crystal  system  method  remark  result
clean rutile SnO2(110) slab  ordered monolayer of the phosphonic acid C2H7O3P (R-PO(OH)2 → RPO3H* + H*, R = ethyl, H* on a surface anion), 3.11 × 10¹⁴ molecules/cm², 2 per cell  rev-vdW-DF2  not checked against measurements; sensitive to the slab's thickness; a proton has passed between the heads, so the equation gives their average form  reaction energy per molecule relative to the uncoated surface and gas-phase molecules (negative = favorable) -3.36 eV; areal reaction energy ΔE/A (uncoated surface and gas as reference, ΔE < 0 favorable) -10.4 eV/nm²
clean Ta(110)  ordered monolayer of the alcohol C10H5F17O (R-OH → RO* + ½ H2, R = 1H,1H,2H,2H-perfluorodecyl), 3.26 × 10¹⁴ molecules/cm², 1 per cell  r2SCAN+rVV10 on rev-vdW-DF2 geometries  not checked against measurements  reaction energy per molecule relative to the uncoated surface and gas-phase molecules (negative = favorable) -3.34 eV; substrate workfunction (WF) before SAM deposition 5.00 eV